When NbTaCo (Imma) (on the lattice of NbTaV) is calculated with r2SCAN, the lowest q = 0 optical phonon frequency ν$_{opt}$ (minus sign if imaginary) is 55.62 1/cm.
When VO (#129) is calculated with r2SCAN, the lowest q = 0 optical phonon frequency ν$_{opt}$ (minus sign if imaginary) is 114.4 1/cm.
When RbGaGeBrCl$_{5}$ (#1) is calculated with PBEsol, the lowest q = 0 optical phonon frequency ν$_{opt}$ (minus sign if imaginary) is 30.89 1/cm, the mean clamped-ion dielectric constant is 3.293 and the isotropically averaged refractive index n(λ → ∞) is 1.815.
When GaB$_{2}$NP$_{2}$ (#156) is calculated with PBEsol, the lowest q = 0 optical phonon frequency ν$_{opt}$ (minus sign if imaginary) is 141.6 1/cm and the κ$_{L}$ perpendicular to c at 300 K is 147.8 W/mK.
When GeClBr (#31) is calculated with LDA, the lowest q = 0 optical phonon frequency ν$_{opt}$ (minus sign if imaginary) is 41.37 1/cm.
We ran r2SCAN on MgAl$_{2}$O$_{4}$ spinel and found that its lowest q = 0 optical phonon frequency ν$_{opt}$ (minus sign if imaginary) is 265.8 1/cm, its lattice thermal conductivity at 300 K, averaged over x, y and z is 35.86 W/mK and its direction-averaged lattice contribution to the thermal conductivity at 300 K with every element isotopically pure is 36.33 W/mK. Experiment gives it a thermal conductivity of 14.6 W/(m K) (spinel, 298 K).
We ran r2SCAN on Ba$_{2}$ZrTiN$_{4}$ (#99) and found that its lowest q = 0 optical phonon frequency ν$_{opt}$ (minus sign if imaginary) is 79.28 1/cm.
When V$_{2}$Co$_{3}$ (#139) is calculated with MACE-MPA-0 (machine-learned potential), the lowest q = 0 optical phonon frequency ν$_{opt}$ (minus sign if imaginary) is 88.86 1/cm.
We ran r2SCAN on HgSn2ZnTe4 (C2/m) and found that its lowest q = 0 optical phonon frequency ν$_{opt}$ (minus sign if imaginary) is 36.15 1/cm.
When W$_{2}$AlRh (#25) is calculated with PBEsol, the lowest q = 0 optical phonon frequency ν$_{opt}$ (minus sign if imaginary) is -42.62 1/cm.
We ran PBEsol on SnTaF$_{6}$ (#225) (at the lattice parameters of FeTaF$_{6}$) and found that its lowest q = 0 optical phonon frequency ν$_{opt}$ (minus sign if imaginary) is -194.8 1/cm.
We ran PBEsol on WZnAl2 (I-4m2) and found that its lowest q = 0 optical phonon frequency ν$_{opt}$ (minus sign if imaginary) is 136.9 1/cm.
We ran PBEsol on CsK$_{4}$CuO$_{2}$Se (#123) (+0.75% uniaxial deformation along [001]) and found that its lowest q = 0 optical phonon frequency ν$_{opt}$ (minus sign if imaginary) is 50.61 1/cm.
We ran vdW-DF-cx on Rb2NaMgF6 (Fm-3m) and found that its lowest q = 0 optical phonon frequency ν$_{opt}$ (minus sign if imaginary) is 93.25 1/cm.
When VRuIrGa (#216) (at p = 4.5 GPa) is calculated with MACE-MPA-0 (machine-learned potential), the lowest q = 0 optical phonon frequency ν$_{opt}$ (minus sign if imaginary) is 173.6 1/cm.
When TeICl (P1) is calculated with optPBE-vdW, the lowest q = 0 optical phonon frequency ν$_{opt}$ (minus sign if imaginary) is 22.53 1/cm.